formula & symmetry & system & functional & remark & result \\
\hline
RhAl (rhodium aluminide) & Pm-3m & free-standing (110) nanofilm (thickness 1.05 nm), 5 layers of atoms, upper face decorated with ordered hydrogen adatoms (8 nm⁻²), J ∥ [001], T = 300 K, decomposed by projected weight in spheres around the atoms & DFT-r2SCAN & - & fraction of the ballistic conductance carried by the adsorbed H atoms 0.7 %; fraction of the ballistic conductance carried by layer 1 from the top (Al/Rh) 23.5 %; fraction of the ballistic conductance carried by layer 2 from the top (Al/Rh) 11.5 %; fraction of the ballistic conductance carried by layer 3 from the top (Al/Rh) 12.9 %; fraction of the ballistic conductance carried by layer 4 from the top (Al/Rh) 18.5 %; fraction of the ballistic conductance carried by layer 5 from the top (Al/Rh) 32.9 % \\
Ru (ruthenium) & P6₃/mmc & free-standing (0001) nanofilm (thickness 0.64 nm), 3 layers of atoms, upper face decorated with ordered fluorine adatoms (7.9 nm⁻²), J ∥ [11-20], T = 300 K, decomposed by projected weight in spheres around the atoms & DFT-r2SCAN & - & fraction of the ballistic conductance carried by the adsorbed F atoms 2.2 %; relative contribution of atomic layer 1 from the top to the ballistic conductance 37.7 %; relative contribution of atomic layer 2 from the top to the ballistic conductance 19.7 %; relative contribution of atomic layer 3 from the top to the ballistic conductance 40.3 % \\
CoSi (cobalt monosilicide) & P2₁3 & isolated [111] wire in vacuum, 0.98 nm in diameter,, 54 atoms per unit cell, composition Co₂₇Si₂₇, T = 300 K, transport along the wire axis, projected onto atomic spheres & DFT-r2SCAN & partly reconstructed from the ideal cut; magnetic here, unlike the bulk, perhaps spuriously; the k-mesh may miscount a channel & ballistic conductance fraction at undercoordinated sites 77.0 % \\
WSi₂ (tungsten disilicide) & I4/mmm & free-standing (110) nanofilm (thickness 1.82 nm), 8-layer slab at 300 K, current in the [1-1-1] direction, from site projections within atomic spheres & DFT-r2SCAN & - & fraction of the ballistic conductance carried by layer 1 from the top (W/Si) 28.1 %; fraction of the ballistic conductance carried by layer 2 from the top (W/Si) 8.8 %; fraction of the ballistic conductance carried by layer 3 from the top (W/Si) 7.0 %; fraction of the ballistic conductance carried by layer 4 from the top (W/Si) 6.1 % \\
AlIr & Pm-3m & free-standing (110) nanofilm (thickness 2.96 nm), 14-layer slab at 300 K, current in the [001] direction, from site projections within atomic spheres & DFT-r2SCAN & - & fraction of the ballistic conductance carried by layer 1 from the top (Al/Ir) 14.6 %; fraction of the ballistic conductance carried by layer 2 from the top (Al/Ir) 9.5 %; fraction of the ballistic conductance carried by layer 3 from the top (Al/Ir) 6.3 %; fraction of the ballistic conductance carried by layer 4 from the top (Al/Ir) 4.6 %; fraction of the ballistic conductance carried by layer 5 from the top (Al/Ir) 4.6 %; fraction of the ballistic conductance carried by layer 6 from the top (Al/Ir) 5.0 % \\
NiSi₂ (nickel disilicide) & Fm-3m & free-standing (110) nanofilm (thickness 3.05 nm), 16-layer slab at 300 K, current in the [1-10] direction, from site projections within atomic spheres & DFT-r2SCAN & - & fraction of the ballistic conductance carried by layer 7 from the top (Ni/Si) 7.0 %; fraction of the ballistic conductance carried by layer 8 from the top (Ni/Si) 6.6 % \\
CoSi2 & Fm-3m & free-standing 1.53 nm thick (111) film, 15 atomic layers, both faces Si-terminated and cut 0.77 Å above the next Co layer, 300 K, current along [10-1], by projection on atomic spheres & DFT-r2SCAN & - & proportion of the total ballistic conductance G_bal in atomic plane 7 from the top (a plane of silicon) 1.7 %; proportion of the total ballistic conductance G_bal in atomic plane 8 from the top (a plane of cobalt) 13.8 % \\
Ta (tantalum) & Im-3m & free-standing (110) nanofilm (thickness 1.17 nm), 5-layer slab at 300 K, current in the [1-1-1] direction, from site projections within atomic spheres & DFT-r2SCAN & - & relative contribution of atomic layer 1 from the top to the ballistic conductance 22.7 %; relative contribution of atomic layer 2 from the top to the ballistic conductance 16.8 %; relative contribution of atomic layer 3 from the top to the ballistic conductance 20.9 % \\
AlPt & P2₁3 & isolated [111] wire in vacuum, 1.18 nm in diameter,, 64 atoms per unit cell, composition Al₃₂Pt₃₂, T = 300 K, transport along the wire axis, projected onto atomic spheres & DFT-r2SCAN & the k-mesh may miscount a channel & ballistic conductance fraction at undercoordinated sites 70.0 % \\
WC (tungsten carbide) & P-6m2 & free-standing (0001) nanofilm (thickness 4.97 nm), 35-atomic-layer slab, W termination on both surfaces, 300 K, current ∥ [11-20], atomic-sphere projection & DFT-r2SCAN & - & proportion of the total ballistic conductance G_bal in atomic plane 1 from the top (a plane of tungsten) 10.5 %; proportion of the total ballistic conductance G_bal in atomic plane 2 from the top (a plane of carbon) 1.2 %; proportion of the total ballistic conductance G_bal in atomic plane 3 from the top (a plane of tungsten) 4.2 %; proportion of the total ballistic conductance G_bal in atomic plane 4 from the top (a plane of carbon) 0.6 %; proportion of the total ballistic conductance G_bal in atomic plane 5 from the top (a plane of tungsten) 3.7 %; proportion of the total ballistic conductance G_bal in atomic plane 6 from the top (a plane of carbon) 0.6 % \\
NiAl & Pm-3m & free-standing 0.72 nm thick (100) film, 5 atomic layers, both faces Al-terminated, with 6.1 N atoms/nm² adsorbed in an ordered layer on the top face, 300 K, current along [010], by projection on atomic spheres & DFT-r2SCAN & - & fraction of the ballistic conductance carried by the adsorbed N atoms 4.7 %; proportion of the total ballistic conductance G_bal in atomic plane 1 from the top (a plane of aluminum) 2.8 %; proportion of the total ballistic conductance G_bal in atomic plane 2 from the top (a plane of nickel) 39.3 %; proportion of the total ballistic conductance G_bal in atomic plane 3 from the top (a plane of aluminum) 3.7 %; proportion of the total ballistic conductance G_bal in atomic plane 4 from the top (a plane of nickel) 43.5 %; proportion of the total ballistic conductance G_bal in atomic plane 5 from the top (a plane of aluminum) 6.0 % \\
NbAs (niobium arsenide) & I4₁md & free-standing (112) nanofilm (thickness 1.13 nm), 10-atomic-layer film with inequivalent surfaces, Nb termination on top, at 300 K, current parallel to [1-10], atomic-sphere projection & DFT-r2SCAN & magnetic here, unlike the bulk, perhaps spuriously; functionals differ widely on its moments; very sensitive to the Fermi level & proportion of the total ballistic conductance G_bal in atomic plane 7 from the top (a plane of niobium) 13.4 %; proportion of the total ballistic conductance G_bal in atomic plane 8 from the top (a plane of arsenic) 1.5 %; proportion of the total ballistic conductance G_bal in atomic plane 9 from the top (a plane of niobium) 19.0 %; proportion of the total ballistic conductance G_bal in atomic plane 10 from the top (a plane of arsenic) 1.6 % \\